DFT results

Within r²SCAN, Pr4Sb3Se (No. 13) is found to have a bulk modulus B of 62 GPa.
Within r²SCAN, RbSrBO3 (No. 194) is found to have a bulk modulus B of 76 GPa.